Calculated properties

Compound & Symmetry & System & Functional & Remark & Surface energy per unit area [J/m²] \\
\hline
cryolite-type CuNa3F6 & P21/c & (1 0 -2) surface plane & r2SCAN+U+rVV10 & - & 0.65 \\
monoclinic NiHf3Ge3 & C2/m & (1 0 -1) surface plane, NM calculation & r²SCAN & - & 1.86 \\
cuspidine-type Ga2La4O9 & - & (0 1 1) surface plane & r²SCAN & - & 0.98 \\
tetragonal Cd5TeSe4 & I-4 & (3 1 0) surface plane & r2SCAN+rVV10 & - & 0.56 \\
TiCoPt & Cmcm & (111) surface & r²SCAN & - & 2.13 \\
tetragonal Ni2BaP2 & I4/mmm & (0 0 1) surface plane, NM calculation & r²SCAN & - & 0.78 \\
tetragonal MgAs2 & I4122 & (1 0 1) surface plane & r²SCAN & - & 0.74 \\
MoB3 & R-3m & (11-23) surface & r²SCAN & - & 2.76 \\
tetragonal ZnCuKTe2 & I-4m2 & (1 0 3) surface plane & r²SCAN & - & 0.20 \\
Sr3Pd2Ga9 & Immm & (010) surface & r2SCAN+rVV10 & - & 0.97 \\
hexagonal Mn3Ti2Si & P63/mmc & (21-30) surface plane & r²SCAN & - & 2.16 \\
orthorhombic Au2GeSe2S & Cmc21 & (3 1 1) surface plane & r2SCAN+rVV10 & perhaps lowered by a distortion & 0.24 \\